wurtzite GaN, Sc–Mn defect pair (ScGa–MnGa), charge +2, spin 1, about Cs symmetry, nucleus: Ga with 4 N at 1.92 to 2.08 Å, 3.19 Å from the atom with the most spin / HSE (remark: the isotropic part lacks core polarization) / smallest-magnitude principal value of the ⁶⁹Ga hyperfine tensor: 21.6 MHz / ⁶⁹Ga principal hyperfine coupling constant (second largest in magnitude): 21.8 MHz / gallium-69 hyperfine parameter along the principal axis of strongest coupling: 27.0 MHz